First-principles data

## CH3CH2CH adsorbed on Rh(100)
rev-vdW-DF2 results
remark: this method missed its lab check
ΔE_form (ref. CH4(g) and H2(g)): 1.54 eV

## F on O's site in amorphous Ga-Zn oxide (Ga:Zn = 5:1), at an O site originally bonded to Ga at 1.84 Å, Ga at 1.86 Å, Zn at 2.03 Å, Fermi level at the conduction band minimum, against ½F2 and ½O2
r²SCAN results
remark: a learned potential made the glass; not checked against measurements; one site in one model; the ion has left its site, so it's more like an interstitial near a neutral vacancy
E^f (q = -1): 0.21 eV

## O vacancy near the interface of HfO2/SiO2 on the Si(001) substrate, 2.3 Å into the amorphous SiO2 from interface 3, the second interface of SiO2 with HfO2, at a site bonded to 2 Si, Fermi level at the VBM of Si, against O2 molecules
HISS results
remark: one site in one model; not checked against measurements
defect formation energy E_f for q = 0: 6.08 eV

## interstitial C near the interface of SiO2 on 4H-SiC(1-100), 0.6 Å into the amorphous SiO2 from interface 2, bonded to 1 O + 1 Si at charge +2, bonded to 3 Si at charge -2, Fermi level at the VBM of 4H-SiC, against graphite
HSE results
remark: one site in one model; not checked against measurements
defect formation energy E_f for q = +2: 3.93 eV
defect formation energy E_f for q = +1: 3.63 eV
defect formation energy E_f for q = 0: 4.35 eV

## Hf(CpH)(NH2)Cl2 adsorbed on Hf/N-terminated HfN(100)
rev-vdW-DF2 results
remark: this method missed its lab check
E_form (ref. Hf(s), CH4(g), HCl(g), NH3(g), H2(g)): -2.18 eV

## Si on Hf's site near the interface of Hf0.5Zr0.5O2/SiO2 on Si(001), 0.9 Å into the amorphous Hf0.5Zr0.5O2 from interface 2, the first interface of SiO2 with Hf0.5Zr0.5O2, at a site bonded to 6 O, Fermi level at the VBM of Si, against Si and hcp Hf
HISS results
remark: one site in one model; a hybrid's energy for a metal is a doubtful reference; not checked against measurements
defect formation energy E_f for q = -1: 4.63 eV

## SiHCl2 adsorbed on Si-terminated PtSi(011) (axes b < a < c) precovered with 3.8 CH2CHCH2 per nm², simulation cell of 1.58 nm² in the surface plane
optB88-vdW//rev-vdW-DF2 results
remark: the same calculation in rev-vdW-DF2 missed its lab check on clean surfaces
ΔE_f (vs. HCl(g), SiH4(g), H2(g)): -2.62 eV
shift in adsorption energy vs. the clean surface (positive if weaker): 0.11 eV

## SiH2Cl coadsorbed with a pre-existing Cp adlayer (1.9 per nm²) on Co/Si-terminated CoSi(100), simulation cell of 1.56 nm² in the surface plane
optB88-vdW//rev-vdW-DF2 results
remark: the same calculation in rev-vdW-DF2 missed its lab check on clean surfaces
ΔE_f (vs. SiH4(g), HCl(g), H2(g)): -2.19 eV

## In on Al's site near the interface of Al2O3 on As-terminated In0.5Ga0.5As(001), 0.2 Å into the amorphous Al2O3 from interface 1, the upper As-terminated (001) face of In0.5Ga0.5As against Al2O3, at a site bonded to 1 As + 4 O, Fermi level at the VBM of In0.5Ga0.5As, against tetragonal In and fcc Al
r²SCAN results
remark: one site in one model; includes a wider rearrangement of the stack; not converged with the cell's size; not checked against measurements
defect formation energy E_f for q = 0: 2.67 eV
defect formation energy E_f for q = -1: 2.92 eV
defect formation energy E_f for q = -2: 3.39 eV

## F_O defect in a-In-Ga-Zn-O with a cation ratio of In:Ga:Zn = 2:1:2, O position with first-shell Zn at 2.00, 2.10 Å and In at 2.15, 2.18 Å in the undefected host, E_F at the CB minimum, (1/2)F2 and (1/2)O2 as energy references
r²SCAN results
remark: a learned potential made the glass; not checked against measurements; one site in one model; in a larger cell the conduction band may take its electrons; includes a lasting rearrangement of the glass
E^f (q = -1): 1.97 eV

## CHOH adsorbed on Ru(10-15) precovered with 1.8 PhEt per nm², 1.69 nm² cell, PhEt: ethylbenzene
RPBE//rev-vdW-DF2 results
remark: the same calculation in rev-vdW-DF2 missed its lab check on clean surfaces
ΔE_f (vs. CH4(g), H2O(g), H2(g)): 1.70 eV

## N on O's site in amorphous In-Ga-Zn oxide (In:Ga:Zn = 2:2:1), at an O site originally bonded to Ga at 1.85 Å, Ga at 1.86 Å, In at 2.25 Å, Fermi level at the conduction band minimum, against ½N2 and ½O2
r²SCAN results
remark: a learned potential made the glass; not checked against measurements, and a related check on crystals missed; one site in one model
E^f (q = +1): 4.99 eV

## vacant Ga site near the interface of pseudomorphic Al0.5Ga0.5N on GaN(0001), 4.2 Å into the GaN from interface 2, the N face, (000-1), of GaN against Al0.5Ga0.5N, at a site bonded to 4 N, Fermi level at the VBM of GaN, against α-Ga
HSE results
remark: one site in one model; a hybrid's energy for a metal is a doubtful reference; not checked against measurements
defect formation energy E_f for q = 0: 7.84 eV
defect formation energy E_f for q = -1: 9.23 eV
defect formation energy E_f for q = -2: 11.06 eV
defect formation energy E_f for q = -3: 13.30 eV

## Si vacancy defect near the (111) Si/Si3N4 interface, 0.7 Å into the Si from interface 1, at a site bonded to 1 N + 3 Si, Fermi level at the VBM of Si, against Si
HISS results
remark: one site in one model; a nearby site is lower; a lower state of another sort isn't counted; not checked against measurements
defect formation energy E_f for q = 0: 4.38 eV
defect formation energy E_f for q = -1: 5.38 eV

## O interstitial in an amorphous In-Zn mixed oxide (In:Zn = 1:2 by moles of metal), at a site where it rests at charge 0 as a peroxide ion, with O bonded to Zn at 1.97 Å, Zn at 2.08 Å, and O bonded to In at 2.13 Å, In at 2.23 Å, Zn at 2.42 Å, Fermi level at the conduction band minimum, against ½O2
HSE06 (relaxed in HSE06) results
remark: a learned potential made the glass; not checked against measurements, and a related check on crystals missed; one site in one model; includes a lasting rearrangement of the glass
E^f (q = -2): -0.09 eV

## Al(CH2CHCH2)(N(CH3)2) adsorbed on Al-terminated NiAl(100)
r2SCAN+rVV10//rev-vdW-DF2 results
remark: the same calculation in rev-vdW-DF2 missed its lab check
formation energy ΔE_f with respect to solid aluminum and gaseous CH4, NH3 and H2: 2.53 eV